{"formula": "Sc₃SnGe", "sg": "Pm3̄m", "xc": "PBE", "bulk modulus [GPa]": 64}
{"formula": "chalcopyrite zinc tin arsenide", "sg": "I4̄2d", "xc": "PET-OMAD-S (machine-learned potential)", "bulk modulus [GPa]": 58}
{"formula": "InGa₄As₂Sb₃", "sg": "I4̄m2", "xc": "PET-OMAD-S+D3(BJ) (machine-learned potential)", "bulk modulus [GPa]": 56}
{"formula": "Mn₂PtNi", "sg": "P4/mmm", "xc": "PBEsol", "remark": "not the ground state", "bulk modulus [GPa]": 154}
{"formula": "FePI", "sg": "Pmn2₁", "xc": "SevenNet-0 (machine-learned potential)", "bulk modulus [GPa]": 87}
{"formula": "La₂Ni₂Ga₃Al", "sg": "Amm2", "xc": "MACE-MPA-0 (machine-learned potential)", "bulk modulus [GPa]": 75}
{"formula": "ZnSnPSb", "sg": "I2₁2₁2₁", "case": "on the lattice of ZnSnPAs", "xc": "MACE-MPA-0+D3(BJ) (machine-learned potential)", "bulk modulus [GPa]": 93}
{"formula": "indium(III) nitride", "sg": "F4̄3m", "experiment": "InN (wurtzite, P63mc): bulk modulus = 139 GPa (X-ray)", "xc": "r2SCAN+D4", "bulk modulus [GPa]": 141}
{"formula": "sodium bromide", "sg": "Fm3̄m", "case": "on the lattice of AgBr", "experiment": "unstrained NaBr (NaCl structure, Fm-3m): bulk modulus = 19.9 GPa (298 K, adiabatic)", "xc": "LDA", "bulk modulus [GPa]": 43}
{"formula": "NbGe2", "sg": "I4/mmm", "xc": "PBE", "bulk modulus [GPa]": 139}
{"formula": "MoRu₂IrO₈", "sg": "Cmm2", "xc": "PET-OMat-S (machine-learned potential)", "bulk modulus [GPa]": 233}
{"formula": "La₂MoO₆", "sg": "P3̄1m", "xc": "PET-OMat-S (machine-learned potential)", "bulk modulus [GPa]": 142}